Compound & Symmetry & System & Theory & Result \\
\hline
Ta2CrIr & P4/mmm & at 16 GPa & DFT (r2SCAN) & electronic density of states near the Fermi level (within about 0.2 eV) 0.586 states/eV per atom; mean Fermi velocity ⟨v$_{F}$⟩ 4.186 10⁵ m/s \\
SrNiGaGe2 & I4mm & cell parameters taken from SrNiSnGe2 & r²SCAN+rVV10 & electronic density of states near the Fermi level (within about 0.2 eV) 0.339 states/eV per atom \\
orthorhombic Ti$_{4}$Si$_{3}$Pt & Cmmm & at the lattice parameters of Ti$_{4}$Si$_{3}$Ge & optB88-vdW & electronic density of states near the Fermi level (within about 0.2 eV) 0.990 states/eV per atom \\
orthorhombic NbPt$_{2}$ & Immm & uniaxial strain ε = +2% along [010] & rMS-RPBEl & electronic density of states near the Fermi level (within about 0.2 eV) 0.506 states/eV per atom; mean Fermi velocity ⟨v$_{F}$⟩ 6.550 10⁵ m/s; elastic strain energy 4.491 meV per atom; longitudinal stress in uniaxial tension (+) or compression (−) 4.758 GPa \\
orthorhombic Au$_{3}$SeF$_{2}$ & Immm & - & r²SCAN+SOC & electronic density of states near the Fermi level (within about 0.2 eV) 0.212 states/eV per atom \\
hexagonal Y$_{3}$NiGa$_{3}$Si$_{2}$ & P-62m & - & optB88-vdW & electronic density of states near the Fermi level (within about 0.2 eV) 0.478 states/eV per atom \\
hexagonal MgHf$_{2}$C & P6$_{3}$/mmc & - & DFT (LDA) & electronic density of states near the Fermi level (within about 0.2 eV) 0.697 states/eV per atom \\
tetragonal Au$_{2}$AgZn & P4/mmm & under an applied pressure of 6 GPa & hybrid DFT (HSE06) & electronic density of states near the Fermi level (within about 0.2 eV) 0.236 states/eV per atom; mean Fermi velocity ⟨v$_{F}$⟩ 12.30 10⁵ m/s \\
CsCl-type VRu & - & (110) in-plane biaxial strain of +2% & rev-vdW-DF2 & electronic density of states near the Fermi level (within about 0.2 eV) 1.769 states/eV per atom; mean Fermi velocity ⟨v$_{F}$⟩ 2.811 10⁵ m/s; elastic strain energy 11.98 meV per atom; average in-plane stress (tensile positive) 7.016 GPa \\
monoclinic RhTeS$_{2}$ & C2/m & (001) in-plane biaxial strain of +1.6% & HISS & electronic density of states near the Fermi level (within about 0.2 eV) 0.251 states/eV per atom; mean Fermi velocity ⟨v$_{F}$⟩ 7.083 10⁵ m/s; elastic strain energy 6.622 meV per atom; average in-plane stress (tensile positive) 3.122 GPa \\
Pd2CuAl & I4/mmm & - & hybrid DFT (HSE06) & electronic density of states near the Fermi level (within about 0.2 eV) 0.189 states/eV per atom; mean Fermi velocity ⟨v$_{F}$⟩ 12.56 10⁵ m/s \\
trigonal K$_{2}$CdSnBi$_{2}$ & P3m1 & at the lattice parameters of K$_{2}$PbSnBi$_{2}$ & hybrid DFT (HSE06) & electronic density of states near the Fermi level (within about 0.2 eV) 0.130 states/eV per atom \\